First-principles data

1. ZnEt2 adsorbed on bare TiN(100), coverage 0.56 per nm², intact: r2SCAN+rVV10 shortest bond length between an Zn atom of the adsorbate and an N atom of the surface 2.07 angstrom, largest change in Zn-C bond length on adsorption 0.068 angstrom